crystal & method & remark & breaking Hf-C bond distance at the TS [Å] & absolute value of the transition-state imaginary frequency, frozen slab [cm-1] & net QTAIM charge on the adsorbate in the transition state [e] & zero-point energy correction to the forward activation energy [eV] \\
\hline
reaction Hf(cyclo[C(CH2)CHCHCHCH])* → Hf* + cyclo[C(CH2)CHCHCHCH]* on Hf/N-terminated HfN(100) & rev-vdW-DF2 & DFT didn't follow the whole path & 3.29 & 29 & -0.89 & -0.08 \\